Simulation summary

With vdW-DF-C09, we obtain for Mg5STe4 [I4/mmm] a computed band gap of 0.73 eV.

With PBEsol, we obtain for tetragonal CsRbPb$_{2}$Cl$_{6}$ [P4/mmm, no. 123] a lattice constant a of 5.599 Å, a lattice constant c of 11.21 Å, a density of 3.996 g/cm³ and a mean distance to the nearest neighbour of 3.027 Å.